DFT results

Within DFT (PBEsol), Ta4Co5IrAl6 (Fmm2, orthorhombic) is found to have a ρ of 10.39 g/cm^3, a mean nearest-neighbour (NN) spacing of 2.632 Å, a unit-cell parameter a of 7.479 Å, a unit-cell parameter b of 7.556 Å, a lattice constant c of 15.53 Å and a mean bond length at the Co site for 12-fold coordination of 2.677 Å.
Within DFT (PBEsol), Fe6Ga2B (P-62m, hexagonal) is found to have a ρ of 8.137 g/cm^3, a mean nearest-neighbour (NN) spacing of 2.246 Å, a unit-cell parameter a of 6.341 Å, a lattice constant c of 2.844 Å and a mean bond length at the Ga site for 9-fold coordination of 2.468 Å.
Ca3Zn9In2Ga (Fmm2) was studied in r2SCAN meta-GGA, where its ρ equals 5.558 g/cm^3, its mean nearest-neighbour (NN) spacing equals 2.661 Å, its unit-cell parameter a equals 6.162 Å, its unit-cell parameter b equals 18.17 Å, its lattice constant c equals 10.76 Å and its mean bond length at the Ga site for 5-fold coordination equals 2.537 Å.
La2LuNbO7 (Ama2) was studied in HSE06 hybrid DFT, where its ρ equals 7.040 g/cm^3, its mean nearest-neighbour (NN) spacing equals 2.103 Å, its unit-cell parameter a equals 7.668 Å, its unit-cell parameter b equals 7.509 Å, its lattice constant c equals 10.78 Å and its mean bond length at the La site for 4-fold coordination equals 2.417 Å.
In4Al4N2AsP5 (Imm2, orthorhombic) was studied in r2SCAN meta-GGA, where its ρ equals 4.222 g/cm^3, its mean nearest-neighbour (NN) spacing equals 2.225 Å, its unit-cell parameter a equals 7.689 Å, its unit-cell parameter b equals 7.809 Å, its lattice constant c equals 10.81 Å and its mean bond length at the As site for 4-fold coordination equals 2.483 Å.
GaSn2As (I-42d) was studied in r2SCAN meta-GGA, where its ρ equals 5.444 g/cm^3, its mean nearest-neighbour (NN) spacing equals 2.650 Å, its unit-cell parameter a equals 6.146 Å, its lattice constant c equals 12.34 Å and its mean bond length at the As site for 4-fold coordination equals 2.695 Å.
Within HSE06 hybrid DFT, MgGeSb2 (I-42d) is found to have a ρ of 4.515 g/cm^3, a mean nearest-neighbour (NN) spacing of 2.692 Å, a unit-cell parameter a of 6.418 Å, a lattice constant c of 12.16 Å and a mean bond length at the Sb site for 4-fold coordination of 2.733 Å.
OsSbS (P21/c) was studied in HSE06 hybrid DFT, where its ρ equals 10.40 g/cm^3, its mean nearest-neighbour (NN) spacing equals 2.406 Å, its unit-cell parameter a equals 6.192 Å, its unit-cell parameter b equals 6.134 Å, its lattice constant c equals 6.209 Å and its cell angle beta (conventional cell) equals 111.4 degrees. When it is measured, the density is 10.35 g/cm³ (arsenopyrite type, 298 K, X-ray density).
Within r²SCAN+rVV10, PtTeSe3S (P1, triclinic) is found to have a ρ of 6.824 g/cm^3, a mean nearest-neighbour (NN) spacing of 2.517 Å, a unit-cell parameter a of 6.269 Å, a unit-cell parameter b of 7.518 Å, a lattice constant c of 7.525 Å and a mean bond length at the Se site for 3-fold coordination of 2.663 Å.
Sr3PbGe2Se8 (C2, monoclinic) was studied in r2SCAN meta-GGA, where its ρ equals 5.060 g/cm^3, its mean nearest-neighbour (NN) spacing equals 2.564 Å, its unit-cell parameter a equals 10.62 Å, its unit-cell parameter b equals 7.559 Å, its lattice constant c equals 10.20 Å and its cell angle beta (conventional cell) equals 90.55 degrees.
Within r2SCAN meta-GGA, Ti12CuNi3 (I4/mmm) is found to have a ρ of 5.534 g/cm^3, a mean nearest-neighbour (NN) spacing of 2.663 Å, a unit-cell parameter a of 5.915 Å, a lattice constant c of 13.96 Å, a mean bond length at the Cu site for 12-fold coordination of 2.738 Å and a mean bond length at the Ni site for 12-fold coordination of 2.726 Å.
Within HSE06 hybrid DFT, Be4Sn4P6BiSb (P1, triclinic) is found to have a ρ of 4.906 g/cm^3, a mean nearest-neighbour (NN) spacing of 2.309 Å, a unit-cell parameter a of 6.815 Å, a unit-cell parameter b of 6.860 Å, a lattice constant c of 7.893 Å and a mean bond length at the Sb site for 2-fold coordination of 2.435 Å.
Cd4At7Cl (P1, triclinic) was studied in DFT (PBEsol), where its ρ equals 6.414 g/cm^3, its mean nearest-neighbour (NN) spacing equals 2.781 Å, its unit-cell parameter a equals 7.597 Å, its unit-cell parameter b equals 7.657 Å, its lattice constant c equals 9.095 Å and its mean bond length at the At site for 2-fold coordination equals 2.874 Å.
Sr2BiSbO2S3 (Cm) was studied in HSE06 hybrid DFT, where its ρ equals 5.216 g/cm^3, its mean nearest-neighbour (NN) spacing equals 2.357 Å, its unit-cell parameter a equals 13.09 Å, its unit-cell parameter b equals 3.932 Å, its lattice constant c equals 9.540 Å and its cell angle beta (conventional cell) equals 124.7 degrees.
Zn2Sn2PBi2Sb (P1, triclinic) was studied in DFT (PBEsol), where its ρ equals 6.513 g/cm^3, its mean nearest-neighbour (NN) spacing equals 2.525 Å, its unit-cell parameter a equals 6.192 Å, its unit-cell parameter b equals 6.231 Å, its lattice constant c equals 7.573 Å and its mean bond length at the Sb site for 4-fold coordination equals 2.723 Å.
Within DFT (PBEsol), Mn3Cr5Co (Imm2, orthorhombic) is found to have a ρ of 8.219 g/cm^3, a mean nearest-neighbour (NN) spacing of 2.389 Å, a unit-cell parameter a of 2.801 Å, a unit-cell parameter b of 8.352 Å, a lattice constant c of 8.357 Å and a mean bond length at the Mn site for 12-fold coordination of 2.535 Å.
Co2Os2Ga (Cm, monoclinic) was studied in DFT (PBEsol), where its ρ equals 15.28 g/cm^3, its mean nearest-neighbour (NN) spacing equals 2.502 Å, its unit-cell parameter a equals 8.187 Å, its unit-cell parameter b equals 3.664 Å, its lattice constant c equals 5.742 Å and its cell angle beta (conventional cell) equals 134.2 degrees.
Fe9AlGa2 (Immm, orthorhombic) was studied in DFT (PBEsol), where its ρ equals 8.147 g/cm^3, its mean nearest-neighbour (NN) spacing equals 2.449 Å, its unit-cell parameter a equals 4.005 Å, its unit-cell parameter b equals 5.665 Å, its lattice constant c equals 12.02 Å and its mean bond length at the Ga site for 8-fold coordination equals 2.452 Å.
Within r²SCAN+D3(BJ), Sb2ScBiSe3Te3 (Pm) is found to have a ρ of 6.224 g/cm^3, a mean nearest-neighbour (NN) spacing of 2.836 Å, a unit-cell parameter a of 7.245 Å, a unit-cell parameter b of 4.123 Å, a lattice constant c of 20.09 Å and a cell angle beta (conventional cell) of 96.64 degrees.
Within HSE06 hybrid DFT, ordered Si0.5Ge0.5O2 (C222_1, orthorhombic) is found to have a ρ of 2.990 g/cm^3, a mean nearest-neighbour (NN) spacing of 1.635 Å, a unit-cell parameter a of 7.189 Å, a unit-cell parameter b of 7.173 Å, a lattice constant c of 7.095 Å and a mean bond length at the Si site for 4-fold coordination of 1.617 Å.
Cs3KHf4Te8 (R3m) was studied in r2SCAN meta-GGA, where its ρ equals 6.697 g/cm^3, its mean nearest-neighbour (NN) spacing equals 3.109 Å, its unit-cell parameter a equals 8.342 Å, its lattice constant c equals 26.82 Å, its mean bond length at the K site for 6-fold coordination equals 3.652 Å and its mean bond length at the Cs site for 6-fold coordination equals 3.704 Å.
RuIrO4 (I41md) was studied in r2SCAN meta-GGA, where its ρ equals 9.418 g/cm^3, its mean nearest-neighbour (NN) spacing equals 1.947 Å, its unit-cell parameter a equals 6.338 Å, its lattice constant c equals 6.273 Å, its mean bond length at the Ru site for 6-fold coordination equals 1.971 Å and its mean bond length at the Ir site for 6-fold coordination equals 1.978 Å.
ZnCdHg2Te4 (P-42m, tetragonal) was studied in r2SCAN meta-GGA, where its ρ equals 6.731 g/cm^3, its mean nearest-neighbour (NN) spacing equals 2.733 Å, its unit-cell parameter a equals 6.460 Å, its lattice constant c equals 6.440 Å, its mean bond length at the Hg site for 4-fold coordination equals 2.842 Å and its mean bond length at the Cd site for 4-fold coordination equals 2.832 Å.
Within r2SCAN meta-GGA, SiGe4C3 (I-42m, tetragonal) is found to have a ρ of 5.229 g/cm^3, a mean nearest-neighbour (NN) spacing of 2.051 Å, a unit-cell parameter a of 4.842 Å, a lattice constant c of 9.609 Å, a mean bond length at the Si site for 3-fold coordination of 2.279 Å and a mean bond length at the Ge site for 3-fold coordination of 2.036 Å.
Within r2SCAN meta-GGA, Zr3TiV6Ir2 (R3m) is found to have a ρ of 8.692 g/cm^3, a mean nearest-neighbour (NN) spacing of 2.710 Å, a unit-cell parameter a of 5.137 Å, a lattice constant c of 25.37 Å, a mean bond length at the Zr site for 16-fold coordination of 3.058 Å and a mean bond length at the Ti site for 16-fold coordination of 3.040 Å.
Zn4Sn2SiGeN8 (Pm, monoclinic) was studied in r2SCAN meta-GGA, where its ρ equals 6.123 g/cm^3, its mean nearest-neighbour (NN) spacing equals 1.894 Å, its unit-cell parameter a equals 5.300 Å, its unit-cell parameter b equals 6.425 Å, its lattice constant c equals 5.668 Å and its cell angle beta (conventional cell) equals 90.11 degrees.
Within r2SCAN meta-GGA, Cu3SbTe2S2 (P1, triclinic) is found to have a ρ of 5.617 g/cm^3, a mean nearest-neighbour (NN) spacing of 2.378 Å, a mean bond length at the S site for 4-fold coordination of 2.338 Å and a mean bond length at the Te site for 4-fold coordination of 2.640 Å.
Sn3PbSe2Te2 (Imm2, orthorhombic) was studied in r2SCAN meta-GGA, where its ρ equals 6.580 g/cm^3, its mean nearest-neighbour (NN) spacing equals 2.959 Å, its unit-cell parameter a equals 6.250 Å, its unit-cell parameter b equals 6.270 Å, its lattice constant c equals 12.57 Å and its mean bond length at the Pb site for 6-fold coordination equals 3.166 Å.
Ce6Ge3Br4Cl2 (C2/m, monoclinic) was studied in rev-vdW-DF2, where its ρ equals 5.345 g/cm^3, its mean nearest-neighbour (NN) spacing equals 2.933 Å, its unit-cell parameter a equals 7.308 Å, its unit-cell parameter b equals 12.67 Å, its lattice constant c equals 9.727 Å and its cell angle beta (conventional cell) equals 90.42 degrees.
Within r2SCAN meta-GGA, Hf2Zr3TiIn2 (Fmmm) is found to have a ρ of 8.846 g/cm^3, a mean nearest-neighbour (NN) spacing of 3.109 Å, a unit-cell parameter a of 8.786 Å, a unit-cell parameter b of 8.801 Å, a lattice constant c of 8.818 Å and a mean bond length at the Ti site for 12-fold coordination of 3.112 Å.
Within r2SCAN meta-GGA, GaAlSTe2 (Cc, monoclinic) is found to have a ρ of 4.344 g/cm^3, a mean nearest-neighbour (NN) spacing of 2.388 Å, a unit-cell parameter a of 6.998 Å, a unit-cell parameter b of 12.32 Å, a lattice constant c of 7.179 Å and a cell angle beta (conventional cell) of 108.4 degrees.
Within r2SCAN meta-GGA, Sc3RhNi2Si2Ge (Pm, monoclinic) is found to have a ρ of 5.849 g/cm^3, a mean nearest-neighbour (NN) spacing of 2.541 Å, a unit-cell parameter a of 6.382 Å, a unit-cell parameter b of 3.854 Å, a lattice constant c of 6.383 Å and a cell angle beta (conventional cell) of 119.0 degrees.